According to rev-vdW-DF2, CHOH adsorbed on Ir(100) has a shortest bond from adsorbate C to surface Ir of 2.11 Å, a C-H bond length within the adsorbate of 1.10 Å, a C-O bond length within the adsorbate of 1.35 Å and a O-H bond length within the adsorbate of 0.99 Å.